Within HSE, a substitutional Ag impurity at the Si site ($\mathrm{Ag_{Si}}$) in reidite (ZrSiO$_4$) in I4$_1$/a (1/4 substitution) is found to have a lattice constant c of 10.47 Å, a mean distance from the doped site to its 4 nearest neighbours of 1.978 Å and a change in volume per atom of 4.077 %.

Within r2SCAN+rVV10, a substitutional vanadium impurity at the Sc site in YScO$_2$ in R$\bar{3}$m (1/7 substitution) is found to have a substitution energy of 2.1 eV.

the (100) B19 TiAu martensite surface (4.6 Å slab) was studied in PET-OMat-S (machine-learned potential), where its surface energy equals 1.4 J/m².

Within DFT-LDA, the (100) BaRhB surface in P4/nmm (9.7 Å slab) is found to have a work function of 2.4 eV.

Fe5Si in P-3m1 was studied in r²SCAN (remark: doubtful: it includes the strain energy of another functional's geometry), where its formation energy equals -0.1 eV per atom.

Within HSE, the (11$\bar{2}$0) ordered GeSe$_{0.5}$Te$_{0.5}$ surface in R3m (8.2 Å slab) is found to have a computed band gap of 1.2 eV.

Within mBEEF, the (010) ordered In$_{0.25}$Al$_{0.75}$As$_{0.75}$Sb$_{0.25}$ surface in Cm (4.2 Å slab) is found to have an electron affinity of 3.8 eV.

Within vdW-DF2, a substitutional Sn impurity at the In site ($\mathrm{Sn_{In}}$) (site 2 of 3) in In$_3$PAs$_2$ in P2$_1$ (1/12 substitution) (remark: doubtful: it includes the strain energy of another functional's geometry) is found to have a substitution energy of 0.7 eV.

RbKMg$_2$BiSb in Imm2 was studied in GGA-PBEsol (remark: doubtful), where its hole mass (harmonic mean over directions) equals 0.454 m_e.

Within r²SCAN, Fe$_4$Co$_3$Pd in I4$_1$/amd is found to have an elastic constant C13 of 158.8 GPa, an elastic constant C33 of 241.9 GPa, an elastic constant C44 of 122.1 GPa, a largest spin moment on one atom of 3.174 μB, a Poisson's ratio (Hill average) of 0.323 and a longitudinal speed of sound in a polycrystal of 5.757 km/s.

ZnGeH$_6$ in R$\bar{3}$ was studied in SCAN, where its density of states within about 0.4 eV of the Fermi level equals 0.096 states/eV per atom.

Within GGA-PBEsol, a substitutional Ag impurity at the Ir site ($\mathrm{Ag_{Ir}}$) in Ti$_3$Ir$_2$Si$_3$ in Cmcm (1/12 substitution) is found to have a density of states within about 0.4 eV of the Fermi level of 0.649 states/eV per atom.